Calculated properties

boron nitride (BN) (Fmm2, #42) by DFT-LDA => relative total energy (P63/mmc phase taken as zero) 0.17 meV atom⁻¹